DFT results

[rev-vdW-DF2] bare (10-10)-oriented AlN surface, ordered monolayer of the carboxylic acid C13H26O2 (R-COOH → RCOO* + H*, R = dodecyl, H* on a surface anion), 2.59 molecules per nm², 2 per cell: number of gauche defects in the chains = 1 per cell, average number of molecule–surface bonds = 2 per molecule, average adsorbate–substrate bond length d(O–Al) = 1.88 Å
[rev-vdW-DF2] bare Cu(100), ordered monolayer of the amine C10H6F17N (R-NH2 → RNH2*, R = 1H,1H,2H,2H-perfluorodecyl), 3.16 molecules per nm², 1 per cell: number of gauche defects in the chains = 0 per cell, average number of molecule–surface bonds = 1 per molecule, d(N_mol–Cu_surf) = 2.13 Å
[rev-vdW-DF2] bare β-Ga2O3(010), ordered monolayer of the phosphonic acid C8H19O3P (R-PO(OH)2 → RPO3H* + H*, R = octyl, H* on a surface anion), 2.91 molecules per nm², 2 per cell (remark: protons moved, so the layer isn't quite the equation's product; includes a rearrangement of the surface): number of gauche defects in the chains = 0 per cell, average number of molecule–surface bonds = 2.5 per molecule, average adsorbate–substrate bond length d(O–Ga) = 2.00 Å
[rev-vdW-DF2] bare tetragonal SrTiO3(001), TiO2-ended, ordered monolayer of the carboxylic acid C13H26O2 (R-COOH → RCOO* + H*, R = dodecyl, H* on a surface anion), 3.3 molecules per nm², 1 per cell: number of gauche defects in the chains = 0 per cell, average number of molecule–surface bonds = 2 per molecule, average adsorbate–substrate bond length d(O–Ti) = 2.05 Å
[rev-vdW-DF2] bare CoSi2(111), ending in a Si-Co-Si trilayer, ordered monolayer of the phosphonic acid C18H39O3P (R-PO(OH)2 → RPO3H* + ½ H2, R = octadecyl), 3.28 molecules per nm², 2 per cell: number of gauche defects in the chains = 0 per cell, average number of molecule–surface bonds = 1.5 per molecule, average adsorbate–substrate bond length d(O–Si) = 1.75 Å
[rev-vdW-DF2] bare Co(0001), ordered monolayer of the alkyne C20H38 (R-C≡CH → RCC* + ½ H2, R = octadecyl), 3.81 molecules per nm², 1 per cell: number of gauche defects in the chains = 0 per cell, average number of molecule–surface bonds = 6 per molecule, average adsorbate–substrate bond length d(C–Co) = 2.00 Å
[rev-vdW-DF2] pristine (111) facet of Al, ordered monolayer of the carboxylic acid C7H5F9O2 (R-COOH → RCOO* + ½ H2, R = 1H,1H,2H,2H-perfluorohexyl), 2.42 molecules per nm², 1 per cell: number of gauche defects in the chains = 0 per cell, average number of molecule–surface bonds = 2 per molecule, average adsorbate–substrate bond length d(O–Al) = 1.92 Å
[rev-vdW-DF2] bare MgO(100), ordered monolayer of the alcohol C4H10O (R-OH → RO* + H*, R = butyl, H* on a surface anion), 3.25 molecules per nm², 2 per cell (remark: protons moved, so the layer isn't quite the equation's product): number of gauche defects in the chains = 0 per cell, average number of molecule–surface bonds = 1 per molecule, average adsorbate–substrate bond length d(O–Mg) = 2.08 Å
[rev-vdW-DF2] bare α-Al2O3(1-102), ordered monolayer of the carboxylic acid C5H10O2 (R-COOH → RCOO* + H*, R = butyl, H* on a surface anion), 2.74 molecules per nm², 2 per cell: number of gauche defects in the chains = 1 per cell, average number of molecule–surface bonds = 2 per molecule, average adsorbate–substrate bond length d(O–Al) = 1.90 Å
[rev-vdW-DF2] bare θ-TaN(0001), ending in Ta, ordered monolayer of the thiol C18H38S (R-SH → RS* + ½ H2, R = octadecyl), 5.38 molecules per nm², 2 per cell: number of gauche defects in the chains = 0 per cell, average number of molecule–surface bonds = 3 per molecule, average adsorbate–substrate bond length d(S–Ta) = 2.53 Å
[rev-vdW-DF2] clean wurtzite ZnO(10-10), ordered monolayer of the sulfonic acid C4H10O3S (R-SO3H → RSO3* + H*, R = butyl, H* on a surface anion), 2.98 molecules per nm², 1 per cell: number of gauche defects in the chains = 0 per cell, average number of molecule–surface bonds = 2 per molecule, average adsorbate–substrate bond length d(O–Zn) = 2.01 Å
[rev-vdW-DF2] pristine (110) surface of rutile GeO2, ordered monolayer of the phosphonic acid C10H6F17O3P (R-PO(OH)2 → RPO3H* + H*, R = 1H,1H,2H,2H-perfluorodecyl, H* on a surface anion), 2.8 molecules per nm², 1 per cell (remark: sensitive to the slab's thickness): number of gauche defects in the chains = 0 per cell, average number of molecule–surface bonds = 2 per molecule, average adsorbate–substrate bond length d(O–Ge) = 1.98 Å
[rev-vdW-DF2] bare Ir(111), ordered monolayer of the amine C4H11N (R-NH2 → RNH2*, R = butyl), 4.49 molecules per nm², 2 per cell: number of gauche defects in the chains = 0 per cell, average number of molecule–surface bonds = 1 per molecule, average adsorbate–substrate bond length d(N–Ir) = 2.19 Å
[rev-vdW-DF2] OH/NH-terminated β-Si3N4(0001) (6.0 and 6.0 nm⁻², respectively), ordered monolayer of the silanetriol C11H27NO3Si (O-H* + R-Si(OH)3 → O-Si(OH)2R* + H2O, R = 11-aminoundecyl), 4 molecules per nm², 2 per cell (remark: the silanes aren't cross-linked): number of gauche defects in the chains = 1 per cell, average number of molecule–surface bonds = 1 per molecule, average adsorbate–substrate bond length d(Si–O) = 1.68 Å
[rev-vdW-DF2] bare (110)-oriented NiAl surface, ordered monolayer of the phosphonic acid C8H19O3P (R-PO(OH)2 → RPO3* + H2, R = octyl), 4.33 molecules per nm², 1 per cell: number of gauche defects in the chains = 0 per cell, average number of molecule–surface bonds = 4 per molecule, average adsorbate–substrate bond length d(O–Al) = 1.90 Å, d(O_mol–Ni_surf) = 2.08 Å